First-principles data

Sr$_2$AlO$_4$ [I4/mmm] | SevenNet-0 (machine-learned potential) | bulk elastic modulus 118 GPa
FeSi$_2$ [Fm$\bar{3}$m], (111)-plane biaxial strain: +1%, cell clamped out of plane | DFT (PBEsol) | lowest Γ-point phonon frequency excluding acoustic modes (imaginary reported as negative) 295.9 cm^-1
CaCd$_2$ZnTe$_4$ [R3m] | PET-MAD-S 1.6 (machine-learned potential) | enthalpy of formation -0.81 eV atom⁻¹
PtB [Cmcm] | PET-OMat-S (machine-learned potential) | lowest Γ-point phonon frequency excluding acoustic modes (imaginary reported as negative) -181.7 cm^-1
WMo$_2$ [Cmmm] | DFT (r2SCAN) | electron-phonon coupling strength λ 0.362 | electron MFP at room temperature 13.48 nm
Ga$_6$P$_5$Sb [P3m1] | DFT (PBEsol) | volume per atom 21.4 A^3/atom
BaMg2Cu [R3m], on the lattice of BaMg2Au | hybrid DFT (HSE06) | mean density of states in a window of roughly ±0.2 eV centred on E$_F$ 0.594 states/eV per atom | mean Fermi velocity ⟨v$_F$⟩ 5.660 10⁵ m/s
Ta$_4$Nb$_7$Mo [I4/mmm] | SevenNet-0 (machine-learned potential) | bulk elastic modulus 194 GPa
ordered Ta$_{0.25}$Nb$_{0.75}$C [Pm$\bar{3}$m] | DFT (PBEsol) | bulk elastic modulus 327 GPa
MgHf$_2$Ir$_3$ [P4/mmm], cell parameters taken from MgNb$_2$Ir$_3$ | DFT (PBEsol) | product of resistivity and electron mean free path along the c direction 8.686 10⁻¹⁶ Ω m²
Pd$_3$Pt$_5$Ag [Imm2] | HSE12s | mean density of states in a window of roughly ±0.4 eV centred on E$_F$ 0.855 states/eV per atom | mixing enthalpy with respect to I4/mmm Pt$_8$Ag and I4/mmm Pd$_8$Ag -5.537 meV per atom
FeAl [Imma], 4 GPa | DFT (LDA) (remark: doubtful: the cells may differ in a second way, such as a distortion that only some of them made, so their differences needn't come from the stated change) | magnetic moment 0.91 μB per atom